Simulation summary

| Formula | Symmetry | System | Theory | Remark | Result |
|---|---|---|---|---|---|
| Zr5Al3C | P63/mcm | r2SCAN structure | LAK | - | ρ₀λ product along a (constant mean free path approximation) 44.0 ×10⁻¹⁶ Ω m²; ρ₀λ product along c (constant mean free path approximation) 7.10 ×10⁻¹⁶ Ω m²; product of bulk resistivity and electron mean free path ρ0λ (constant λ, conductivity averaged over directions) 16.1 ×10⁻¹⁶ Ω m² |
| Mn-substituted m-phase Hf0.5Zr0.5O2 (P21/c) with a Mn cation fraction of 6.25% and a compensating O-vacancy fraction of 3.12% | - | stress-free, Hf15Zr15Mn2O62 SQS supercell, one configuration | r2SCAN+rVV10 | - | mean static k value at fixed strain 18.0; minimum principal static dielectric constant (clamped, constant strain) 15.3; intermediate principal low-frequency dielectric constant at constant strain, ionic plus electronic 18.9; largest principal static dielectric constant at fixed strain 19.9 |
| amorphous Ta2O5 with 4.7 OH/nm² | - | tetrakis(dimethylamido)hafnium adsorbed on a full inhibitor layer of butanethiol (bound by BuSH + OH* → C4H9S* + H2O; 3.1 per nm²), less one molecule per cell,, supercell area of 1.27 nm² | transition-state theory on HSE06-D3(BJ)//r2SCAN+rVV10 | not checked against measurements; one patch of a glass that a learned potential made; the slab has a lower form; with estimated vibrations | Arrhenius Ea for molecular desorption at 250 °C 1.37 eV; log10 k_des (k_des in s⁻¹) for desorption of the intact molecule at 150 °C 7.5; log10 k_des (k_des in s⁻¹) for desorption of the intact molecule at 250 °C 10.6; log10 k_des (k_des in s⁻¹) for desorption of the intact molecule at 350 °C 12.7 |
| bare (111)-oriented rhodium surface | - | C atom (bonded to 2 H, O and C) of intact adsorbed EtOH, areal coverage of 1.01 per square nanometer | r2SCAN ΔSCF on r2SCAN+rVV10 geometries | - | BE(C 1s) relative to the Fermi edge with single-line experimental calibration 286.22 eV |
| surface-fluorinated wurtzite ZnO(10-10), θ(F) = 11.9 nm⁻² | - | reaction Zn* + 2 F* + 2 HCl(g) → Zn vacancy + ZnCl2(g) + 2 HF(g) at a top Zn atom (originally bonded to 4 F and 1 O), cell area 1.34 nm² | rev-vdW-DF2//r2SCAN+rVV10 | r2SCAN+rVV10 missed its lab check on which materials etch; the surface is metastable, as it has a lower form | overall reaction energy per removed atom 1.00 eV |
| extra H atom at an interstitial site near the amorphous Hf0.5Zr0.5O2/amorphous SiO2 interface | - | 4.5 Å inside a-Hf0.5Zr0.5O2 from interface 1, coordinated by 1 O (q = +2) or by 1 Hf and 1 Zr (q = -2) | TASK | one site in one model; the H stays a proton, with its electrons on the stack's own atoms; the same calculation in HSE06 missed its lab check | effective correlation energy U_eff at charge state +1 5.31 eV |
| amorphous form of InGaZnO4 | - | Ga atom (bonded to 4 O; to 5 O without the defect; 2.88 Å from the defect) at interstitial H (charge -1; as a hydroxyl; nearest metals Zn at 2.2 Å, Zn at 2.4 Å, In at 2.8 Å, Ga at 2.9 Å and Zn at 3.1 Å) | DFT-r2SCAN | not checked against measurements; a learned potential made the glass; metals trap two of the electrons, and in HSE06 such forms are almost never as stable as charge +1; includes a lasting rearrangement of the glass; without the cell's charged background, about 0.2 eV higher per unit of positive charge; with the core hole its sign may differ | initial-state Ga 1s core-level binding energy shift relative to the Ga average in the defect-free film 0.23 eV; defect-induced initial-state shift in the Ga 1s binding energy of the same atom 0.54 eV |
| a-WO3 with 4.1 OH/nm² (W native oxide model) | - | reaction O-H* + Ru(tmm)(CO)3 → O-Ru(CO)3(tmm·H)* (Ru(tmm)(CO)3 = tricarbonyl(trimethylenemethane)ruthenium), 1.46 nm² surface unit cell, gas-phase pressure of 10 Pa | transition-state theory on rev-vdW-DF2//r2SCAN+rVV10 | this method missed its lab check on sticking probabilities; one patch of a glass that a learned potential made; the product can fall back, so it assumes a further step that takes 1 s | log10 of the net turnover frequency in s⁻¹ at 150 °C, neglecting competing reactions -5.1; log10 of the net turnover frequency in s⁻¹ at 250 °C, neglecting competing reactions -6.7; log10 of the net turnover frequency in s⁻¹ at 350 °C, neglecting competing reactions -7.8; log10 of the net turnover frequency in s⁻¹ at 450 °C, neglecting competing reactions -8.7 |